Computed values

(111)-oriented Hf₂Rh₆C surface (Fm-3m, No. 225), 4.6 Å thick by HSE06 (remark: doubtful) => density of states within about 0.2 eV of the Fermi level 0.792 states/eV per atom
(11-20)-oriented CoPt₂Ni₂Si₄ surface (P3m1, No. 156), 7.8 Å thick by BEEF-vdW => work function 5.13 eV